Simulation summary

gaseous SnCl2(OtBu), name: (tert-butoxo)dichlorotin
functional: G0W0@ωB97X-D3(BJ)//ωB97X-D3(BJ)
remark: not checked against measurements
binding energy of occupied level 19 (counted from the highest, with levels of like energy grouped): 16.6 eV
binding energy of occupied level 20 (counted from the highest, with levels of like energy grouped): 18.9 eV
binding energy of occupied level 21 (counted from the highest, with levels of like energy grouped): 22.8 eV
binding energy of occupied level 22 (counted from the highest, with levels of like energy grouped): 24.6 eV
binding energy of occupied level 23 (counted from the highest, with levels of like energy grouped): 25.0 eV
binding energy of occupied level 24 (counted from the highest, with levels of like energy grouped): 25.0 eV

monoclinic (P21/c) Hf0.5Zr0.5O2 with Ba on 3.12% of the cation sites and W on 3.12% of the cation sites, stress-free, one quasi-random Hf15Zr15BaWO64 cell
functional: HSE06 on r2SCAN+rVV10 geometries
remark: not checked against measurements
calculated band gap (counting any defect levels): 3.44 eV